Within r2SCAN+rVV10//rev-vdW-DF2, the formation of 2 NH<sub>2</sub>* from N<sub>2</sub>H<sub>4</sub>* on Mo(321) at a precoverage of 1.2 C<sub>6</sub>H<sub>6</sub> nm⁻² (1.67 nm² cell) (remark: the same calculation in rev-vdW-DF2 missed its lab check on clean surfaces' barriers; no saddle was found on the path) is found to have a ΔE<sub>max</sub> of the proposed path vs. adsorbed reactant of 0.09 eV and an energy at the proposed path's maximum minus that of the non-interacting adsorbed products of 3.88 eV.
SiH<sub>3</sub>SiH<sub>2</sub>SiH<sub>2</sub>* → SiH<sub>2</sub>SiH<sub>2</sub>* + SiH<sub>3</sub>* on HfSi(210) (Si-term., b < c < a) was studied in r2SCAN+rVV10//rev-vdW-DF2 (remark: the same calculation in rev-vdW-DF2 missed its lab check; an adsorbate has partly split; no saddle was found on the path), where its ΔE<sub>max</sub> of the proposed path vs. adsorbed reactant equals 0.37 eV.
Within rev-vdW-DF2, the surface reaction Al(CH<sub>3</sub>)<sub>3</sub>(a) → Al(CH<sub>3</sub>)<sub>2</sub>(a) + CH<sub>3</sub>(a) on Al-terminated Al<sub>3</sub>Ta(110) with Ta preadsorbed at 17.9 atoms nm⁻² (1.4 nm² cell) (remark: this method missed its lab check on clean surfaces' barriers; an adsorbed state may be short-lived; it may split as it lands; no saddle, as the path falls straight to the products) is found to have a ΔE<sub>max</sub> of the proposed path vs. adsorbed reactant of 0.22 eV.
the reaction Ni(CO)3* → Ni(CO)2* + CO* on Ni(111) was studied in RPBE//rev-vdW-DF2 (remark: no saddle was found on the path), where its ΔE<sub>max</sub> of the proposed path vs. adsorbed reactant equals 0.00 eV.